KLiCu2Br4 in I222, +1% uniaxial strain along [010], other dimensions held | CHGNet 0.3.0 (machine-learned potential) (remark: without LO-TO splitting) | highest zone-center phonon frequency 285 cm-1
NaCl-type ScS | HSEsol (remark: without LO-TO splitting) | highest zone-center phonon frequency 343 cm-1
MgCd3Zn3Se7 in R3m | PET-OMat-S (machine-learned potential) (remark: without LO-TO splitting) | highest zone-center phonon frequency 301 cm-1
ZrSe₂Br₂ in C2/m, monoclinic, (001) biaxial strain, ε = -1.2% | MACE-MPA-0+D3(BJ) (machine-learned potential) (remark: without LO-TO splitting) | highest zone-center phonon frequency 278 cm-1
ReInAl₂ in I4/mmm, tetragonal, with the lattice vectors of MnInAl₂ | DFT (r2SCAN) (remark: without LO-TO splitting) | highest zone-center phonon frequency 304 cm-1
SrBaNBr in R3̄m, rhombohedral | DFT (PBEsol) (remark: without LO-TO splitting) | highest zone-center phonon frequency 419 cm-1
W3MoS4Te4 in P3m1, -3% biaxial strain in the (0001) plane | r²SCAN+D3(BJ) (remark: without LO-TO splitting) | highest zone-center phonon frequency 435 cm-1
MgZn₅Se₆ in Pmm2, orthorhombic | DFT (PBEsol) (remark: without LO-TO splitting) | highest zone-center phonon frequency 301 cm-1
HfSi2GeS8 in Cmm2 | MACE-MPA-0 (machine-learned potential) (remark: without LO-TO splitting) | highest zone-center phonon frequency 359 cm-1
HfRh₂Cu in Fm3̄m, cubic | DFT (PBEsol) (remark: without LO-TO splitting) | highest zone-center phonon frequency 178 cm-1
CuSc4AlTe8 in P-42m, on the lattice of CuIn4AlTe8 | HSEsol (remark: without LO-TO splitting) | highest zone-center phonon frequency 320 cm-1
RuIr₅ in Cmmm, orthorhombic, (001) biaxial strain, ε = +3% | hybrid DFT (HSE06) (remark: without LO-TO splitting) | highest zone-center phonon frequency 205 cm-1
BaZnGa2Al in I-4m2, -1% uniaxial strain along [001] | DFT (PBEsol) (remark: without LO-TO splitting) | highest zone-center phonon frequency 253 cm-1
Sn₂Si₃Ge₃ in Pm, monoclinic, uniaxial strain ε = +2% along [001] | DFT (PBEsol) (remark: without LO-TO splitting) | highest zone-center phonon frequency 378 cm-1
TaAlCo₄ in F4̄3m, cubic | PET-OMat-S (machine-learned potential) (remark: without LO-TO splitting) | highest zone-center phonon frequency 389 cm-1
In2CO in R-3m | DFT-LDA (remark: without LO-TO splitting) | highest zone-center phonon frequency 542 cm-1